Calculated properties

Crystal, Symmetry, System, Theory, Remark, Result
Ga2InSc (001) surface, P4/mmm, "outermost layer ScIn, subsurface 2 Ga", r2SCAN meta-GGA, -, work function 3.87 eV
Cd2HgTe3 (101) surface, Cc, "outermost layer Cd2HgTe3, subsurface Cd2HgTe3, from the bulk band edges", HSE06 hybrid DFT, -, valence band maximum below the vacuum level 5.57 eV
P2Rb3S8Sm (10-1) surface, P2_1, "outermost layer Rb, subsurface S", r2SCAN+rVV10, 4f levels left out, mean in-plane tensile surface stress 0.1 N/m
BiSbTe3, P2/m, H_i center, r2SCAN+rVV10 with HSE06 band edges, -, transition level (-/+) above E_v 0.50 eV; transition level (-/+) below E_c 0.13 eV
Ta6O13(TeO3)2, P63/m, interstitial Te, HSE06 hybrid DFT, further charges may be stable, transition level (2+/4+) above E_v 2.22 eV; transition level (2+/4+) below E_c 2.11 eV; transition level (0/2+) above E_v 2.83 eV; transition level (0/2+) below E_c 1.50 eV; acceptor ionization energy (-/0) 3.02 eV; acceptor level (-/0) below E_c 1.32 eV
silicon carbide, -, "As_i diffusion, 3C, singly positive, unpaired electrons: 2", RPA+ on HSE06's orbitals, "If the spin changes on the way, to 0 unpaired electrons, the barrier in r2SCAN could be as low as 3.18 eV; If the spin changes on the way, to 0 unpaired electrons, the barrier in HSE06 could be as low as 3.10 eV; The program warned of lost_moment; this method missed its lab check", energy barrier for migration in three dimensions 3.15 eV
lutetium oxychloride, R-3m, -, r2SCAN+rVV10, -, monolayer thickness t (top to bottom atomic plane) 6.23 Å; relaxation strain of the exfoliated layer 0.0 %; bulk interlayer spacing 9.24 Å; distance of closest approach between atoms of different layers 3.69 Å
Ca2MgO3, P-3m1, La_Ca center, r2SCAN with HSE06 band edges, further charges may be stable, number of unpaired electrons (q = +1) 0.00; number of unpaired electrons (q = 0) 1
zinc-blende beryllium selenide, -, Se_i center, HSE06 hybrid DFT, -, double donor level (+/2+) above E_v 0.32 eV; double donor level (+/2+) below E_c 3.18 eV; donor level (0/+) above E_v 0.54 eV; donor ionization energy (0/+) 2.96 eV
cobalt sulfate (001) surface, Cmcm, "outermost layer a half layer of Co, subsurface O, from the bulk band edges", r2SCAN+U, -, electron affinity 2.82 eV
ilmenite-type MgGeO3, R-3, N on O's site, r2SCAN with HSE06 band edges, further charges may be stable, emission FWHM at 300 K for hole capture in charge state -1 0.70 eV
Nd2BiO2, I4/mmm, -, r2SCAN meta-GGA, 4f levels left out, calculated bandgap energy 0.00 eV